First-principles data

- Sn4AgPt3La2 in P-4m2, tetragonal: DFT (r2SCAN) imaginary part of the interband dielectric function at 3 eV 10, imaginary part of the interband dielectric function at 5 eV 7.3
- GdKGe2O6 in C2/c, monoclinic: DFT (r2SCAN) Ge 4s electron count per atom (filled states) 0.6, band center ε_4s − E_VBM of occupied Ge states -6.93 eV, Ge 4p electron count per atom (filled states) 1.0, band center ε_4p − E_VBM of occupied Ge states -3.64 eV, O 2p electron count per atom (filled states) 5.0, band center ε_2p − E_VBM of occupied O states -1.86 eV
- Mn3LaGe2 in P6_3/mmc, hexagonal: r2SCAN + SOC MCA constant 0.78 MJ/m³, magnetic anisotropy energy (MAE) 0.19 meV per magnetic atom, μ₀H_K 6.2 T, κ (magnetic hardness) 3.12, theoretical (BH)_max 20 kJ/m³, spin part of the magnetisation 0.32 T
- CoTe2I in P-1: r2SCAN+rVV10 Co 3d electron count per atom (filled states) 8.0, DOS-weighted average of E − E_F over occupied Co 3d states -1.66 eV, Te 5s electron count per atom (filled states) 1.9, DOS-weighted average of E − E_F over occupied Te 5s states -11.53 eV, Te 5p electron count per atom (filled states) 4.1, DOS-weighted average of E − E_F over occupied Te 5p states -3.38 eV
- PmAgCs2I6 in P-3m1, trigonal: r2SCAN+rVV10 nearest-neighbour bond length d(Ag–I) 3.05 Å, nearest-neighbour bond length d(Pm–I) 3.08 Å, nearest-neighbour bond length d(Cs–I) 4.19 Å
- Ni4TiGe in C2/m, monoclinic: DFT (r2SCAN) elastic modulus c11 323 GPa, elastic modulus c12 167 GPa, elastic modulus c13 116 GPa, elastic modulus c22 284 GPa, elastic modulus c23 143 GPa, elastic modulus c33 356 GPa
- ordered TlBr0.2Cl0.8 in R-3m, rhombohedral: r2SCAN+rVV10 shifted to the HSE06 gap RI at 589 nm (polarization ⊥ c) 2.22, real part of the refractive index for E ∥ c at 589 nm 2.23
- Fr2SiTe3 in C2/m, monoclinic: r2SCAN+rVV10 formation enthalpy -0.8 eV per atom
- Rh4Nd4Ge3 in C2/c, monoclinic: DFT (r2SCAN) Nd 5d electron count per atom (filled states) 2.1, DOS-weighted average of E − E_F over occupied Nd 5d states -2.47 eV, Rh 4d electron count per atom (filled states) 8.4, DOS-weighted average of E − E_F over occupied Rh 4d states -2.55 eV, Ge 4s electron count per atom (filled states) 1.3, DOS-weighted average of E − E_F over occupied Ge 4s states -9.10 eV
- Au2Ba in P6/mmm, hexagonal: DFT (r2SCAN) Ba 5p electron count per atom (filled states) 6.0, DOS-weighted average of E − E_F over occupied Ba 5p states -14.05 eV, Au 5d electron count per atom (filled states) 9.8, DOS-weighted average of E − E_F over occupied Au 5d states -4.46 eV
- WTlAsO6 in Ima2, orthorhombic: DFT (r2SCAN) Tl 6s electron count per atom (filled states) 1.9, band center ε_6s − E_VBM of occupied Tl states -2.19 eV, Tl 6p electron count per atom (filled states) 0.4, band center ε_6p − E_VBM of occupied Tl states -2.68 eV, W 5d electron count per atom (filled states) 3.1, band center ε_5d − E_VBM of occupied W states -4.48 eV
- Ga2PdI8 in C2/m, monoclinic: r2SCAN+rVV10 K/G 1.74, longitudinal sound velocity 1.95 km/s, transverse elastic wave velocity v_t 1.11 km/s, average sound velocity 1.23 km/s, Debye temperature (Θ_D) 108 K, minimum lattice thermal conductivity κ_min 0.20 W/(m·K)